Calculated properties

## Tl₃SeF (P2₁/m)
PBEsol results
bulk modulus: 17 GPa

## FeCu₄S₄ (I4̄2m), neutral iron vacancy (V_Fe), 36-atom simulation cell
PBEsol results
mean outward shift of the defect site's first shell of neighbours: 0.015 Å
largest shift of a host atom: 0.111 Å